Simulation summary

According to PBEsol, BaNiO3 in P63mc (remark: without LO-TO splitting) has a highest-frequency Γ mode without LO–TO splitting of 641 cm^-1.
According to PBEsol, CsErS2 in R-3m (+1.2% biaxial strain in the (0001) plane) (remark: without LO-TO splitting) has a highest-frequency Γ mode without LO–TO splitting of 254 cm^-1.
According to PET-OMat-S (machine-learned potential), In<sub>2</sub>Ga<sub>2</sub>Al<sub>3</sub>N<sub>7</sub> in R3m, rhombohedral (remark: without LO-TO splitting) has a highest-frequency Γ mode without LO–TO splitting of 789 cm^-1.
According to PET-OMat-S (machine-learned potential), ZrNbFe<sub>2</sub> in P4/mmm, tetragonal (remark: without LO-TO splitting) has a highest-frequency Γ mode without LO–TO splitting of 256 cm^-1.
According to PBEsol, Li2CdSiSe4 in I-4 (remark: without LO-TO splitting) has a highest-frequency Γ mode without LO–TO splitting of 407 cm^-1.
At the PBEsol level, MgO2 in Pa-3 (remark: without LO-TO splitting) shows a highest-frequency Γ mode without LO–TO splitting of 906 cm^-1.
At the PBEsol level, LiAgIn<sub>2</sub>S<sub>4</sub> in I-4, tetragonal (remark: without LO-TO splitting) shows a highest-frequency Γ mode without LO–TO splitting of 361 cm^-1.
According to PBEsol, HfCoAl5 in P4/mmm (remark: without LO-TO splitting) has a highest-frequency Γ mode without LO–TO splitting of 397 cm^-1.
At the HSE06 level, AgSbF<sub>6</sub> in R-3, rhombohedral (at 12 GPa) (remark: without LO-TO splitting) shows a highest-frequency Γ mode without LO–TO splitting of 689 cm^-1.
At the LDA level, Ti3InN in Pm-3m (-1% biaxial strain in the (001) plane) (remark: without LO-TO splitting) shows a highest-frequency Γ mode without LO–TO splitting of 647 cm^-1.
According to PET-OMat-S+D3(BJ) (machine-learned potential), NbTe<sub>2</sub>Br<sub>2</sub> in P-1, triclinic (+4.5% biaxial strain in the (001) plane, other dimensions held) (remark: without LO-TO splitting) has a highest-frequency Γ mode without LO–TO splitting of 248 cm^-1.
At the PBEsol level, GeO<sub>2</sub> in Ima2, orthorhombic (remark: without LO-TO splitting) shows a highest-frequency Γ mode without LO–TO splitting of 960 cm^-1. Measurements on GeO2 (rutile, P42/mnm) find a highest zone-centre phonon of 870 cm⁻¹ (single crystal, B2g, Raman).
According to r²SCAN, NiW3B4 in Cm (remark: without LO-TO splitting) has a highest-frequency Γ mode without LO–TO splitting of 759 cm^-1.
According to rVV10, Si2Te in Cmcm (at 8 GPa) (remark: without LO-TO splitting) has a highest-frequency Γ mode without LO–TO splitting of 522 cm^-1.
According to SevenNet-0 (machine-learned potential), Mo3Rh2Pt in P4/mmm (remark: without LO-TO splitting) has a highest-frequency Γ mode without LO–TO splitting of 207 cm^-1.
According to r²SCAN, YCuSn in P6<sub>3</sub>mc, hexagonal (on the lattice of ZrCuSn) (remark: without LO-TO splitting) has a highest-frequency Γ mode without LO–TO splitting of 241 cm^-1.
According to PBEsol, Ag<sub>3</sub>PS<sub>4</sub> in P-43m, cubic (+1.5% biaxial strain in the (111) plane) (remark: without LO-TO splitting) has a highest-frequency Γ mode without LO–TO splitting of 459 cm^-1.
At the PET-OMAD-S (machine-learned potential) level, Ba<sub>2</sub>Sr<sub>2</sub>Mg<sub>4</sub>Si<sub>3</sub>Ge in I4mm, tetragonal (remark: without LO-TO splitting) shows a highest-frequency Γ mode without LO–TO splitting of 281 cm^-1.
According to r²SCAN, Sn<sub>4</sub>GeTe<sub>5</sub> in I4, tetragonal (+1.12% shear strain between [100] and [001]) (remark: doubtful: the cells may differ in a second way, such as a distortion that only some of them made, so their differences needn't come from the stated change; without LO-TO splitting) has a highest-frequency Γ mode without LO–TO splitting of 136 cm^-1.
According to SevenNet-0 (machine-learned potential), Mg<sub>2</sub>LaNbO<sub>6</sub> in R3, rhombohedral (remark: without LO-TO splitting) has a highest-frequency Γ mode without LO–TO splitting of 679 cm^-1.
At the r²SCAN level, NiCo<sub>2</sub>Pt in P4/mmm, tetragonal (remark: without LO-TO splitting) shows a highest-frequency Γ mode without LO–TO splitting of 253 cm^-1.
At the PBEsol level, LaScCN<sub>2</sub>O<sub>2</sub> in P3m1, trigonal (remark: without LO-TO splitting) shows a highest-frequency Γ mode without LO–TO splitting of 2111 cm^-1.
At the PBEsol level, SrGeSe2 in Cm (remark: without LO-TO splitting) shows a highest-frequency Γ mode without LO–TO splitting of 182 cm^-1.
According to PBEsol, Mg2Si2Bi3Sb in C2 (remark: without LO-TO splitting) has a highest-frequency Γ mode without LO–TO splitting of 312 cm^-1.